Simulation summary

We ran r²SCAN on V2CoGe (P21/m) and found that its germanium 4p occupation number per atom is 3.3 and its occupied Ge 4p band centre relative to EF is -4.23 eV.
When HfMnRh6 (P4/mmm, tetragonal) is calculated with r²SCAN, the hafnium 5d occupation number per atom is 2.9, the occupied Hf 5d band centre relative to EF is -3.02 eV, the manganese 3d occupation number per atom is 5.5, the occupied Mn 3d band centre relative to EF is -2.84 eV, the rhodium 4d occupation number per atom is 8.3 and the occupied Rh 4d band centre relative to EF is -2.71 eV.
We ran r2SCAN+rVV10 on AsBa4 (Fdd2, orthorhombic) and found that its barium 5p occupation number per atom is 6.0, its occupied Ba 5p band centre relative to EF is -14.60 eV, its arsenic 4s occupation number per atom is 1.9, its occupied As 4s band centre relative to EF is -9.99 eV, its arsenic 4p occupation number per atom is 5.0 and its occupied As 4p band centre relative to EF is -2.14 eV.
We ran r²SCAN on O5S2Tb2Ti2 (I4/mmm, tetragonal) and found that its terbium 5d occupation number per atom is 1.6, its band center ε_5d − E_VBM of occupied Tb states is -3.66 eV, its titanium 3d occupation number per atom is 2.0, its band center ε_3d − E_VBM of occupied Ti states is -4.93 eV, its oxygen 2p occupation number per atom is 4.9 and its band center ε_2p − E_VBM of occupied O states is -4.10 eV.